Simulation summary

Calculations on CsCoMnCl6 (C2) with r²SCAN+U+rVV10 yield a field gradient Vzz (Cs) of -8.31 ×10²¹ V/m², a field gradient's asymmetry (Cs) of 0.04, a quadrupole coupling size (Cs) of 0.690 MHz, a highest NQR line (Cs) of 0.148 MHz, a field gradient Vzz (Co) of -8.57 ×10²¹ V/m² and a field gradient's asymmetry (Co) of 0.28.